Simulation summary

m-HfO2, Y–Ta complex (Y_Hf–Ta_Hf), q = +1, S = 1/2, approximately C1 symmetry / PBEsol on HSE06 geometries / combined contribution of all hafnium atoms to the net spin magnetisation: -0.04 electrons / combined contribution of all oxygen atoms to the net spin magnetisation: 1.05 electrons / combined contribution of all tantalum atoms to the net spin magnetisation: 0.00 electrons / combined contribution of all yttrium atoms to the net spin magnetisation: 0.00 electrons